First-principles data

At the diffusion Monte Carlo on cohesion (with LDA's fixed nodes, against r2SCAN) level, AlBeScC2 [P3m1] shows a DMC correction to E_coh of -0.20 eV per atom.

At the diffusion Monte Carlo on cohesion (with LDA's fixed nodes, against r2SCAN+rVV10) level, 1T-Sc2CCl2 [P-3m1] shows a DMC correction to E_coh of -0.27 eV per atom.

At the diffusion Monte Carlo on cohesion (with LDA's fixed nodes, against r2SCAN) level, Al2BeSiN4 [I-42m] shows a DMC correction to E_coh of -0.01 eV per atom.

At the diffusion Monte Carlo on cohesion (with LDA's fixed nodes, against r2SCAN) level, CaC2 [P42/mnm] shows a DMC correction to E_coh of -0.06 eV per atom.

According to diffusion Monte Carlo on cohesion (with LDA's fixed nodes, against r2SCAN), 3C-SiC [F-43m] has a DMC correction to E_coh of 0.04 eV per atom.

According to diffusion Monte Carlo on cohesion (with LDA's fixed nodes, against r2SCAN+rVV10), SiB2CS2 [R3m] has a DMC correction to E_coh of -0.12 eV per atom.

At the diffusion Monte Carlo on cohesion (with LDA's fixed nodes, against r2SCAN) level, beryllium phosphide [I41/acd] shows a DMC correction to E_coh of -0.30 eV per atom.

At the diffusion Monte Carlo on cohesion (with LDA's fixed nodes, against r2SCAN) level, chalcopyrite BeCN2 shows a DMC correction to E_coh of -0.08 eV per atom.

At the diffusion Monte Carlo on cohesion (with LDA's fixed nodes, against r2SCAN) level, barium antimonate [P-31m] shows a DMC correction to E_coh of 0.04 eV per atom.

According to diffusion Monte Carlo on cohesion (with LDA's fixed nodes, against r2SCAN), Be3SiB2 [P31] has a DMC correction to E_coh of -0.35 eV per atom.

At the diffusion Monte Carlo on cohesion (with LDA's fixed nodes, against r2SCAN) level, CsAsO3 [Pbcm] shows a DMC correction to E_coh of 0.05 eV per atom.

According to diffusion Monte Carlo on cohesion (with LDA's fixed nodes, against r2SCAN), silicon tetraiodide [Pa-3] has a DMC correction to E_coh of 0.06 eV per atom.